DFT results

| formula | space group | system | method | mean width of the phonons, as a share of their frequency, at 300 K by the Boltzmann equation in HSE06 [%] | share of the lattice thermal conductivity that is tunnelling between modes at 300 K by the Boltzmann equation in HSE06 [%] |
|---|---|---|---|---|---|
| hexagonal Sc₂SiTe | P6₃/mmc, #194 | temperature: 300, grain: 20 | Boltzmann equation in the hybrid HSE06 | 0.75 | 1.16 |